Simulation summary

When RuZr3B7 [Cmcm, no. 63] is calculated with r2SCAN, the unscreened Drude plasma energy is 3.47 eV, the unscreened plasma energy (minimum over polarisation directions) is 3.25 eV, the energy of the lowest plasmon mode is 21.15 eV, the solar-weighted absorptance of an optically thick sample is 46 %, the visible light transmittance of a 10 nm film is 25 % and the bandwidth of hyperbolic dispersion is 0.00 eV.
When Ga2In2Sr [I4/mmm, no. 139] is calculated with r2SCAN, the unscreened Drude plasma energy is 5.14 eV, the unscreened plasma energy (minimum over polarisation directions) is 3.49 eV, the energy of the lowest plasmon mode is 11.67 eV, the −Re(ε)/Im(ε) at a wavelength of 633 nm is 0.12, the solar-weighted absorptance of an optically thick sample is 36 % and the visible light transmittance of a 10 nm film is 21 %.
We ran r2SCAN on ordered SrMg2Ga1.5Al0.5 [P-4m2, no. 115] and found that its unscreened Drude plasma energy is 4.84 eV, its unscreened plasma energy (minimum over polarisation directions) is 3.56 eV, its energy of the lowest plasmon mode is 11.48 eV, its −Re(ε)/Im(ε) at a wavelength of 633 nm is 0.22, its solar-weighted absorptance of an optically thick sample is 36 % and its visible light transmittance of a 10 nm film is 30 %.
We ran r2SCAN on ThSi2-type BaGe2 [I41/amd] and found that its unscreened Drude plasma energy is 2.76 eV, its unscreened plasma energy (minimum over polarisation directions) is 2.34 eV, its energy of the lowest plasmon mode is 11.74 eV, its −Re(ε)/Im(ε) at a wavelength of 633 nm is 0.22, its solar-weighted absorptance of an optically thick sample is 50 % and its visible light transmittance of a 10 nm film is 45 %.
We ran r2SCAN on Sr3Ni2P3 [Cmcm] and found that its unscreened Drude plasma energy is 1.94 eV, its unscreened plasma energy (minimum over polarisation directions) is 0.76 eV, its energy of the lowest plasmon mode is 14.01 eV, its solar-weighted absorptance of an optically thick sample is 61 %, its visible light transmittance of a 10 nm film is 37 % and its bandwidth of hyperbolic dispersion is 0.30 eV.
When MnRu2Si [P4/mmm, no. 123] is calculated with r2SCAN, the unscreened Drude plasma energy is 3.57 eV, the unscreened plasma energy (minimum over polarisation directions) is 3.50 eV, the energy of the lowest plasmon mode is 20.85 eV, the solar-weighted absorptance of an optically thick sample is 47 %, the visible light transmittance of a 10 nm film is 20 % and the bandwidth of hyperbolic dispersion is 0.00 eV.
We ran r2SCAN on Sn2Ag6Ca [P4/mmm, no. 123] and found that its unscreened Drude plasma energy is 5.49 eV, its energy of the lowest plasmon mode is 9.74 eV, its −Re(ε)/Im(ε) at a wavelength of 633 nm is 0.54, its solar-weighted absorptance of an optically thick sample is 35 %, its visible light transmittance of a 10 nm film is 30 % and its bandwidth of hyperbolic dispersion is 0.00 eV.
We ran r2SCAN on ThIr3B2 [P6/mmm] and found that its unscreened Drude plasma energy is 4.95 eV, its unscreened plasma energy (minimum over polarisation directions) is 2.87 eV, its energy of the lowest plasmon mode is 22.81 eV, its solar-weighted absorptance of an optically thick sample is 42 %, its visible light transmittance of a 10 nm film is 25 % and its bandwidth of hyperbolic dispersion is 0.35 eV.
We ran r2SCAN on Cu9Sc2La [P63/mmc, no. 194] and found that its unscreened Drude plasma energy is 3.69 eV, its unscreened plasma energy (minimum over polarisation directions) is 3.45 eV, its energy of the lowest plasmon mode is 12.28 eV, its −Re(ε)/Im(ε) at a wavelength of 633 nm is 0.83, its solar-weighted absorptance of an optically thick sample is 33 % and its visible light transmittance of a 10 nm film is 39 %.
When MgCu5In7 [Imm2] is calculated with r2SCAN, the unscreened Drude plasma energy is 5.62 eV, the unscreened plasma energy (minimum over polarisation directions) is 5.23 eV, the energy of the lowest plasmon mode is 11.81 eV, the −Re(ε)/Im(ε) at a wavelength of 633 nm is 1.2, the solar-weighted absorptance of an optically thick sample is 20 % and the visible light transmittance of a 10 nm film is 16 %.
We ran r2SCAN on Sr2Mg6Al [C2/m] and found that its unscreened Drude plasma energy is 3.85 eV, its unscreened plasma energy (minimum over polarisation directions) is 3.61 eV, its energy of the lowest plasmon mode is 10.24 eV, its −Re(ε)/Im(ε) at a wavelength of 633 nm is 1.0, its solar-weighted absorptance of an optically thick sample is 26 % and its visible light transmittance of a 10 nm film is 29 %.
When In3MgCa [I-4m2, no. 119] is calculated with r2SCAN, the unscreened Drude plasma energy is 4.43 eV, the unscreened plasma energy (minimum over polarisation directions) is 3.28 eV, the energy of the lowest plasmon mode is 11.24 eV, the solar-weighted absorptance of an optically thick sample is 40 %, the visible light transmittance of a 10 nm film is 16 % and the bandwidth of hyperbolic dispersion is 0.32 eV.